{"formula": "Ga₃AlN₂AsSb", "sg": "Pmm2", "xc": "WC", "remark": "doubtful: it includes the strain energy of another functional's geometry", "alloy formation enthalpy from the Pmm2 parent compounds Al₄N₂AsSb and Ga₄N₂AsSb [meV per atom]": 20.79}